Computed values

Compound & Space group & Case & Functional & Remark & Result \\
\hline
m-HfO2 & - & As substituting for Hf (As_Hf), charge -2, spin 1/2, about C1 symmetry, nucleus: O with 3 Hf at 2.05 to 2.15 Å, 2.95 Å from the atom with the most spin & HSE06 & this charge is never the stable one & isotropic hyperfine parameter a for ¹⁷O -12.3 MHz; ¹⁷O anisotropic HFCC A_aniso (A∥ = A_iso + 2A_aniso) -1.85 MHz; nuclear quadrupole coupling constant of ¹⁷O 1.05 MHz; EFG asymmetry parameter η 0.35; net spin within the atom's Voronoi cell 0.021 electrons; PAW-sphere s spin population of the atom 0.001 electrons \\
corundum (Al2O3) & - & C interstitial (C_i), charge +1, spin 1/2, about C1 symmetry, nucleus: O with 1 C at 1.37 Å and 3 Al at 1.85 to 2.02 Å, 1.37 Å from the atom with the most spin & r²SCAN on HSE06 geometries & this charge is never the stable one; in a test radical the isotropic part was over 25% off the all-electron value & isotropic hyperfine parameter a for ¹⁷O -16.3 MHz; ¹⁷O anisotropic HFCC A_aniso (A∥ = A_iso + 2A_aniso) -13.4 MHz \\
α-quartz SiO2 & P3221, trigonal & Nb substituting for Si (Nb_Si), charge 0, spin 1/2, about C2 symmetry, nucleus: O with 1 Si at 1.61 Å and 1 Nb at 1.89 Å, 1.89 Å from the atom with the most spin, mean of 2 alike & HSE06 & - & isotropic hyperfine parameter a for ¹⁷O 2.06 MHz; ¹⁷O anisotropic HFCC A_aniso (A∥ = A_iso + 2A_aniso) -7.26 MHz; nuclear quadrupole coupling constant of ¹⁷O -3.08 MHz; EFG asymmetry parameter η 0.67; net spin within the atom's Voronoi cell 0.054 electrons; PAW-sphere p spin population of the atom 0.021 electrons \\
beta-Ga2O3 & C2/m & W on Ga's site, charge +2, spin 1/2, on the Ga site with 6 O at a mean 2.00 Å, about Cs symmetry, nucleus: O with 3 Ga at 1.91 to 2.12 Å and 1 W at 2.07 Å, 2.07 Å from the atom with the most spin, mean of 2 alike & DD-PBE0 on HSE06 geometries & - & isotropic hyperfine parameter a for ¹⁷O -0.47 MHz; ¹⁷O anisotropic HFCC A_aniso (A∥ = A_iso + 2A_aniso) -3.82 MHz; nuclear quadrupole coupling constant of ¹⁷O -2.19 MHz; net spin within the atom's Voronoi cell 0.037 electrons \\
monoclinic InGaZnO4 & P2/m, monoclinic & vanadium substituting for Ga, Ga and Zn ordered in rows, charge +1, spin 1/2, about Cs symmetry, nucleus: O with 1 V at 1.71 Å and 2 Zn at 2.05 Å, 1.71 Å from the atom with the most spin & DD-PBE0 on HSE06 geometries & - & isotropic hyperfine parameter a for ¹⁷O 7.93 MHz; ¹⁷O anisotropic HFCC A_aniso (A∥ = A_iso + 2A_aniso) 1.72 MHz; nuclear quadrupole coupling constant of ¹⁷O 2.21 MHz; net spin within the atom's Voronoi cell -0.046 electrons \\
rutile TiO2 & - & Cu substituting for Ti (Cu_Ti), charge +2, spin 5/2, about C1 symmetry, nucleus: O with 2 Ti at 1.89 to 1.99 Å and 1 Cu at 1.96 Å, 1.96 Å from the atom with the most spin, mean of 2 alike & r²SCAN on HSE06 geometries & a lower, rearranged state exists; in a test radical the isotropic part was over 25% off the all-electron value & isotropic hyperfine parameter a for ¹⁷O -15.9 MHz; ¹⁷O anisotropic HFCC A_aniso (A∥ = A_iso + 2A_aniso) -4.63 MHz \\